Calculated properties

[r²SCAN+rVV10] LaSnBi (space group Cmcm, No. 63): modulus of rigidity = 35 GPa, elastic modulus = 88 GPa
[DFT (r2SCAN)] Al2Si2O7 (space group C2/c, No. 15): electronic contribution to the dielectric constant from r2SCAN = 2.71